Calculated properties

Q: What does HSE06 give for neutral V_O in AcScTeO6 [P312] (27-atom supercell, referenced to the pure elements) (remark: doubtful: it includes the strain energy of another functional's geometry)?
A: The E_form is 3.42 eV.

Task: estimate the HSE06 result for P_S (site 2 of 4) in Y5S7 [C2/m] (1/21 substitution).
Answer: energy of substitution 1.74 eV